First-principles data

| formula | symmetry | functional | result |
|---|---|---|---|
| CuCoSnS4 | Imma | DFT (r2SCAN) | nearest neighbours (Cu–S) 2.29 Å; nearest neighbours (Co–S) 2.30 Å; nearest neighbours (Sn–S) 2.53 Å |
| K2Li(NH2)3 | P42/m | DFT (r2SCAN) | nearest neighbours (N–H) 1.02 Å; nearest neighbours (Li–N) 2.07 Å; nearest neighbours (K–N) 2.81 Å |
| RbIn3Cr2O8(OH)6 | R-3m | DFT (r2SCAN) | nearest neighbours (O–H) 0.97 Å; nearest neighbours (Cr–O) 1.62 Å; nearest neighbours (In–O) 2.13 Å; nearest neighbours (Rb–O) 2.99 Å |
| Ba2GaSbO6 | Fm-3m | DFT (r2SCAN) | nearest neighbours (Sb–O) 2.00 Å; nearest neighbours (Ga–O) 2.03 Å; nearest neighbours (Ba–O) 2.85 Å |
| ScSnF7 | P21 | DFT (r2SCAN) | nearest neighbours (Sn–F) 1.95 Å; nearest neighbours (Sc–F) 2.03 Å |
| Pb5I2F8 | R3m | r²SCAN+rVV10 | nearest neighbours (Pb–F) 2.26 Å; nearest neighbours (F–F) 2.60 Å; nearest neighbours (Pb–I) 3.36 Å |
| Cs2CaH4 | I4/mmm | DFT (r2SCAN) | nearest neighbours (Ca–H) 2.30 Å; nearest neighbours (Cs–H) 3.17 Å |
| HfSeS | P3m1 | r²SCAN+rVV10 | nearest neighbours (Hf–S) 2.54 Å; nearest neighbours (Hf–Se) 2.67 Å |
| NaBe4SbO7 | P63mc | DFT (r2SCAN) | nearest neighbours (Be–O) 1.63 Å; nearest neighbours (Sb–O) 1.98 Å; nearest neighbours (Na–O) 2.71 Å |
| Ba3Sc2S6 | I4/mmm | r²SCAN+rVV10 | nearest neighbours (Sc–S) 2.38 Å; nearest neighbours (Ba–S) 3.11 Å |
| ordered TlTe0.5S1.5 | Pnma | r²SCAN+rVV10 | nearest neighbours (Te–S) 2.38 Å; nearest neighbours (Tl–S) 3.06 Å |
| Li8SnO6 | R-3 | DFT (r2SCAN) | nearest neighbours (Li–O) 1.87 Å; nearest neighbours (Sn–O) 2.09 Å |
| MgNbOsAl | F-43m | DFT (r2SCAN) | nearest neighbours (Mg–Al) 2.72 Å; nearest neighbours (Nb–Os) 2.72 Å |
| NaCu(SO4)F | C2/c | DFT (r2SCAN) | nearest neighbours (S–O) 1.47 Å; nearest neighbours (Cu–F) 1.88 Å; nearest neighbours (Na–F) 2.20 Å |
| 1T-PtS2 | P-3m1 | r²SCAN+rVV10 | nearest neighbours (Pt–S) 2.39 Å |
| Ag6CrSiO8 | I41/amd | DFT (r2SCAN) | nearest neighbours (Si–O) 1.64 Å; nearest neighbours (Cr–O) 1.65 Å; nearest neighbours (Ag–O) 2.19 Å |